crystal; system; functional; C–Al Mayer BO (additional inter-reactant bond); net Hirshfeld charge on the first reactant moiety [e]
the product complex of the gas-phase ligand exchange Rh(C2H4)2(acac) + AlH3 → RhH(C2H4)2 + AlH2(acac); "singlet; acac: acetylacetonate"; ωB97X-D3(BJ); 0.18; -0.05